Simulation summary

W in Im-3m, ordered alloy with Si on 1 of 16 W sites, neutral W15Si cell of symmetry Pm-3m, in tension along [100], other stresses relaxed by r2SCAN → length of the most stretched W–W bond at 12.5% tensile strain 3.541 angstrom, length of the most stretched W–W bond at 14% tensile strain 3.602 angstrom, length of the most stretched W–W bond at 15% tensile strain 3.639 angstrom, length of the most stretched W–W bond at 16.2% tensile strain 3.697 angstrom, length of the most stretched W–W bond at 17.5% tensile strain 3.750 angstrom
Nb at the coincidence interface of Cu(111) with N-terminated WC-type TaN(0001), one solute atom per 0.66 nm², matched at 4:3 surface cells, rotated by 30°, TaN strained by -0.6% and -0.6% by RPBE (remark: not checked against measurements; an idealized interface, with no sites tried inside the TaN; may depend strongly on the coverage; the two sides sheared, so it depends on the coverage) → segregation energy at the most stable site, relative to a substitutional site in bulk Cu (negative = favorable segregation) -2.97 eV
Ru(chd) adsorbed on Ru(10-15) precovered with 13.3 O per nm², 1.35 nm² cell, chd: 1,3-cyclohexadiene by RPBE//rev-vdW-DF2 (remark: the same calculation in rev-vdW-DF2 missed its lab check on clean surfaces; the layer rearranges into a higher form than its reference, and a lower one may exist; the search may have missed a lower arrangement of the layer; it binds differently on the clean surface) → E_ads − E_ads(clean surface), positive if weaker 1.43 eV
α-cristobalite SiO2(101) with 4.9 single silanols per nm², band of the bend of SiH bonded to two N and O (the higher in wavenumber of 2 such; one mode per cell) at the reacting site after the step O-SiMe3* + SiH(NMe2)3 → O-SiH(NMe2)2* + SiMe3(NMe2) (earlier: SiMe3(NMe2) binds at O-H and loses NMe2 as HNMe2), 1.6 nm² cell by rev-vdW-DF2 (remark: such values missed their lab check in r2SCAN+rVV10; the product may have lower forms) → harmonic wavenumber 857 cm⁻¹
Al(CH₃)₃* → Al(CH₃)₂* + CH₃* step on Al-terminated RuAl(100) already holding 1.9 PF₃* per nm², slab area 1.07 × 10⁻¹⁴ cm² per cell by harmonic transition-state theory on optB88-vdW//rev-vdW-DF2 (remark: the same calculation in rev-vdW-DF2 missed its lab check on clean surfaces' barriers; an adsorbed state may be short-lived) → log10 of the rate constant of the forward reaction in s⁻¹ at 200 °C 6.0, log10 of the rate constant of the forward reaction in s⁻¹ at 300 °C 7.3, log10 of the rate constant of the forward reaction in s⁻¹ at 400 °C 8.2
SiO₂ on Si₀.₇₅Ge₀.₂₅(001) coherently strained to Si, Si dangling bond (backed by two Si and one Ge, a centre of the Pb family) near the interface, 0.9 Å into the Si0.75Ge0.25 from interface 1, total charge -1, reaction: Si-H → bare Si + H in a nearby bond by HISS (remark: one path at one site in one model; the bonds that change differ from those named; the products have a lower arrangement; the same calculation in HSE06 missed its lab check) → energy of the final state relative to the neutral passivated site alone and an electron at the conduction edge of Si0.75Ge0.25 2.92 eV
HCO/Ir(111) with 1.9 EtCp nm⁻² preadsorbed, slab area 1.61 × 10⁻¹⁴ cm² per cell by optB88-vdW//rev-vdW-DF2 (remark: the same calculation in rev-vdW-DF2 missed its lab check on clean surfaces; the clean surface's cell may differ in width) → E_ads − E_ads(clean surface), positive if weaker 0.07 eV
amorphous In-Ga mixed oxide with a molar In-to-Ga ratio of 1:5, O atom (bonded to 1 In and 2 Ga; 2.83 Å from the defect) at interstitial H (charge +1; as a hydroxyl; nearest metals Ga at 2.2 Å, Ga at 2.5 Å, In at 2.6 Å, Ga at 2.8 Å and Ga at 3.0 Å) by LAK on r²SCAN geometries (remark: such values missed their lab check; a learned potential made the glass) → ¹⁷O C_Q 5.04 MHz
bare In0.5Ga0.5As(110), O atom (bonded to C, and to Ga of the surface) of intact adsorbed acetic acid, coverage 0.69 per nm² by r²SCAN on r²SCAN+rVV10 geometries (remark: the alloy is an ordered stand-in) → Bader charge on O in the ground state -1.25 e
abstraction reaction Si(OCH₃)₄ + O → Si(OCH₂)(OCH₃)₃ + OH in the gas phase by r²SCAN-D4//ωB97X-D3(BJ) (remark: the same calculation in ωB97M-V missed its lab check on activation energies) → enthalpy of activation at 298 K (triplet pathway, from separated reactants) -38.0 kJ/mol
an extra Sn atom in amorphous Ta4N5, relaxed from the largest voids, mean over sites by RPBE on r²SCAN geometries (remark: the same calculation in r2SCAN missed its lab check; a learned potential made the glass; other atoms move most in some hops; an estimate, as the glass settled further at some sites; single hops understate the barrier to diffusion) → solution energy at the transition state of the lowest-barrier hop (bulk Sn reference) 4.00 eV
the gas-phase reaction Si(CH3)3(N(CH3)2) + SiCl(OSiH3)3 → SiCl(CH3)3 + Si(OSiH3)3(N(CH3)2), second reactant: a molecular model of a chloride; surface modeled: silica by transition-state theory with Eckart tunneling on PW6B95-D3(BJ)//ωB97X-D3(BJ) (remark: not checked against measurements; part of the path wasn't followed, so the barrier may be higher) → log₁₀[k∞(100 °C)/(cm³ molec⁻¹ s⁻¹)] -30.9, log₁₀[k∞(200 °C)/(cm³ molec⁻¹ s⁻¹)] -28.2, log₁₀[k∞(300 °C)/(cm³ molec⁻¹ s⁻¹)] -26.5, log₁₀[k∞(400 °C)/(cm³ molec⁻¹ s⁻¹)] -25.2
cubic Y₂O₃, (N_O + N_O) complex, charge +2, spin 1, about C2 symmetry, nucleus: N with 1 N at 1.27 Å and 3 Y at 2.36 to 2.58 Å, part of the defect and with the most spin, mean of 2 alike by HSE06 → isotropic ¹⁴N hfcc 10.5 MHz, dipolar hyperfine coupling T of ¹⁴N (A∥ = A_iso + 2T) -11.0 MHz, ¹⁴N quadrupole coupling constant e²qQ/h 0.78 MHz, η 0.33, integrated spin magnetization in the atom's Voronoi volume 0.859 electrons, Ns↑ − Ns↓ in the atom's PAW sphere 0.017 electrons
Hf(NH)Cl₂* → Hf(NH)Cl* + Cl* on Hf/N-terminated HfN(100) by RPBE//rev-vdW-DF2 (remark: this method puts whole depositions too far uphill) → reaction energy relative to isolated adsorbed species, without coadsorbate interactions -0.19 eV
diamond (C), Cr_C center, total magnetic moment 2 μB for q = 0 and 1 μB for q = -1 by r2SCAN (remark: such values missed their lab check) → full width at half maximum of the emission band at 0 K for electron capture at charge 0 0.12 eV, 0 K emission peak width (FWHM) for capture of a VBM hole by the -1 charge state 0.13 eV
amorphous In-Zn mixed oxide with a molar In-to-Zn ratio of 1:2, O atom (neighbours Zn at 1.95 Å (which has 4 O), Zn at 1.96 Å (4 O), In at 2.09 Å (5 O), Zn at 2.14 Å (4 O)), pristine, quenched model 7, 1 eV broadening, energies calibrated against the measured ZnO peak by r²SCAN with half a core hole (remark: not checked against measurements; a learned potential made the glass) → O K-edge XAS peak cross-section (1st of 2 peaks) 0.99 Mb, O K-edge XAS peak cross-section (peak 2 of 2) 1.12 Mb
bare AlN(10-10) surface, ordered monolayer of the carboxylic acid C13H10O2 (R-COOH → RCOO* + H*, R = biphenyl-4-yl, H* on a surface anion), grafting density 2.59 molecules/nm², 2 per simulation cell by rev-vdW-DF2 (remark: this kind of calculation missed its lab check) → ML thickness (top atom of uncoated substrate to top atom of film, leaving out H) 7.2 angstrom
amorphous Ga-Zn mixed oxide with a molar Ga-to-Zn ratio of 1:2, O atom (bonded to 1 Ga and 3 Zn; 3.06 Å from the defect) at interstitial H (charge -1; as H on metal; nearest metals Zn at 1.6 Å, Ga at 2.9 Å, Zn at 3.0 Å, Zn at 3.2 Å and Ga at 3.4 Å) by HSE06 on r²SCAN geometries (remark: such values missed their lab check; a learned potential made the glass; usually not the lowest form at this charge) → ¹⁷O C_Q 1.58 MHz
complex formed between YCl₃ and SiCl₃ prior to the gas-phase abstraction yielding YCl₂ and SiCl₄, multiplicity = 2 by ωB97M-V//ωB97X-D3(BJ) (remark: not checked against measurements) → relative enthalpy at 298 K (vs. separated reactants) -71.1 kJ/mol
clean β-Ga₂O₃(010) slab, O atom (in OH; bonded to H, and to 2 Ga of the surface) of the adsorbed product of the step H2O → OH* + H* (H2O dissociates at a bond to H), adsorption density 0.73 nm⁻² by HSE06 ΔSCF on r²SCAN+rVV10 geometries (remark: its lab check passed, but had no case like this; the surface is metastable, as it has a lower form; the product may have lower forms) → binding energy Eb of the oxygen 1s level with respect to the vacuum level of the surface without adsorbates (calibrated to one measured line) 538.29 eV, O 1s core-level shift with respect to the substrate line 2.00 eV
AlN:Li,Si (4.17 and 8.33 cat%, respectively), layered hexagonal structure with the layers fixed flat, zero pressure, one Al₄₂Si₄Li₂N₄₈ SQS by r²SCAN+rVV10 (remark: not checked against measurements) → E − Ewz 226.5 meV per formula unit
amorphous indium gallium zinc oxide with an atomic ratio of In:Ga:Zn = 2:1:2, O atom (bonded to 2 In and 2 Ga at 1.98 to 2.33 Å), pristine structure from quench run 6 by HSE06 on r²SCAN geometries (remark: such values missed their lab check; a learned potential made the glass) → ¹⁷O C_Q 1.89 MHz
MgO, Tc_Mg center, total magnetic moment 2 μB for q = +1 and 1 μB for q = 0 by HSE06 → configuration coordinate displacement ΔQ for the +1/0 transition 1.07 amu^½ Å, maximum atomic displacement between charge states +1 and 0 0.10 angstrom
amorphous indium gallium zinc oxide with an atomic ratio of In:Ga:Zn = 10:1:1, O atom (neighbours Zn at 1.93 Å (which has 3 O), In at 2.03 Å (5 O), In at 2.11 Å (5 O); 3.52 Å from the defect) at an O vacancy holding one H (charge +1; as H on metal; the missing O was bonded to 3 In and 1 Zn; nearest metals In at 2.2 Å, In at 2.3 Å, Zn at 2.7 Å, In at 2.7 Å and Zn at 3.6 Å) by HSE06 ΔSCF on r²SCAN geometries (remark: not checked against measurements; a learned potential made the glass; without the cell's charged background, about 0.2 eV higher per unit of positive charge) → XPS chemical shift ΔEb of the O 1s level relative to its mean in the defect-free film 0.28 eV